Tl2MgVF6 [Fm-3m, cubic] by r²SCAN+U => average net Bader charge per Tl atom 0.87 e, average net Bader charge per Mg atom 1.80 e, average net Bader charge per V atom 1.63 e, average net Bader charge per F atom -0.86 e
Mn3(PO4)2 [P-1, triclinic] by r²SCAN+U => maximum spin moment within an atomic sphere 4.21 Bohr magnetons
CaAc2NpO6 [P21/c, monoclinic] by r²SCAN+U => depth of the opposite-spin VBM below the overall VBM 1.71 eV, opposite-spin conduction band edge above the CBM 0.21 eV
BaYCuTe2S [Cmcm] by r²SCAN+rVV10 => EFG tensor eigenvalue V_zz for Cu -0.75 ×10²¹ V/m², quadrupole asymmetry parameter for copper 0.38, absolute value of the nuclear quadrupole coupling constant of copper 3.97 MHz, highest Cu NQR frequency 2.03 MHz, EFG tensor eigenvalue V_zz for Te 11.5 ×10²¹ V/m², quadrupole asymmetry parameter for tellurium 0.33
Y4Ni3Ga [Pmm2, orthorhombic] by DFT (r2SCAN) => real part of the relative permittivity at 633 nm -4.9, imaginary permittivity ε″ at 633 nm 17
Rb3Cu2NiCl9 [P-3m1] by r²SCAN+U => average net Bader charge per Rb atom 0.87 e, average net Bader charge per Cu atom 0.95 e, average net Bader charge per Ni atom 1.18 e, average net Bader charge per Cl atom -0.63 e
ScNi6Zn6 [Immm, orthorhombic] by DFT (r2SCAN) => EFG tensor eigenvalue V_zz for Sc 0.19 ×10²¹ V/m², quadrupole asymmetry parameter for scandium 0.93, absolute value of the nuclear quadrupole coupling constant of scandium 1.00 MHz, highest Sc NQR frequency 0.195 MHz
AgV4O10 [P1] by r²SCAN+U => shear modulus 19.6 GPa, Young's modulus 53.8 GPa, ν 0.37, D_calc 4.18 g/cm^3, bulk modulus 39.2 GPa, universal anisotropy index A^U 18
Zr2Co2Cu [Immm, orthorhombic] by DFT (r2SCAN) => magnetic moment per atom 0.00 μB/atom
ErWC2 [Pnma, orthorhombic] by DFT (r2SCAN) => interband part of Im ε(ω) at a photon energy of 3 eV 14, interband part of Im ε(ω) at a photon energy of 5 eV 8.5
SrNi5 [P6/mmm] by DFT (r2SCAN) => 11 component of the elastic stiffness tensor in Voigt notation 181 GPa, 12 component of the elastic stiffness tensor in Voigt notation 86.3 GPa, 13 component of the elastic stiffness tensor in Voigt notation 90.2 GPa, 33 component of the elastic stiffness tensor in Voigt notation 257 GPa, 44 component of the elastic stiffness tensor in Voigt notation 70.5 GPa
Ti2VO6 [P42/mnm, tetragonal] by r²SCAN+U => absolute value of the nuclear quadrupole coupling constant of vanadium 10.7 MHz, highest V NQR frequency 2.30 MHz
LaAgSi [P63mc] by DFT (r2SCAN) (remark: metallic, and in good metals electrons carry most of the heat) => Pugh's ductility index (B/G) 1.76, longitudinal sound velocity v_L 4.66 km s⁻¹, transverse speed of sound 2.65 km s⁻¹, average sound velocity 2.95 km s⁻¹, θ_Debye 305 K, κ_min 0.67 W/mK
Pr2Ga [Pnma, orthorhombic] by DFT (r2SCAN) => mean atoms-in-molecules (AIM) basin volume for Pr 26.5 Å3, mean atoms-in-molecules (AIM) basin volume for Ga 33.8 Å3
Ba2MgAl3Ge4 [P-4m2] by DFT (r2SCAN) => E_form -0.44 eV atom⁻¹
YPdGe3 [Cmmm] by DFT (r2SCAN) => intensity reflection coefficient at 450 nm 57 %, intensity reflection coefficient at 550 nm 54 %, intensity reflection coefficient at 633 nm 57 %, intensity reflection coefficient at 650 nm 58 %
C9H7CrNO3 [P-1, triclinic] by r²SCAN+rVV10 => hole effective mass along [10−1] 16 m_0
DyMn2 [Fd-3m] by DFT (r2SCAN) => mean atoms-in-molecules (AIM) basin volume for Dy 18.7 Å3, mean atoms-in-molecules (AIM) basin volume for Mn 20.5 Å3
Sr2ScZrO6 [C2/m, monoclinic] by hybrid DFT (HSE06) => highest O on-site moment magnitude within atom-centered spheres 0.23 Bohr magnetons
Ba7Sc(BO3)6 [R-3, rhombohedral] by DFT (r2SCAN) => shear modulus 27.6 GPa, Young's modulus 72.0 GPa, ν 0.31, D_calc 4.69 g/cm^3, bulk modulus 59.6 GPa, universal anisotropy index A^U 0.25
ScHfIn6 [P4/mmm, tetragonal] by DFT (r2SCAN) => interband part of Im ε(ω) at a photon energy of 3 eV 15, interband part of Im ε(ω) at a photon energy of 5 eV 7.9
EuRh2GeSi [I4mm, tetragonal] by hybrid DFT (HSE06) => theoretical bandgap energy 0.00 eV
Y2ScCu6 [P6/mmm, hexagonal] by DFT (r2SCAN) => cell volume per atom 17.3 Å³/atom
CuTaO3 [C2/m, monoclinic] by DFT (r2SCAN) => shear modulus 31.6 GPa, Young's modulus 81.2 GPa, ν 0.28, D_calc 7.07 g/cm^3, bulk modulus 43.9 GPa, universal anisotropy index A^U 3.3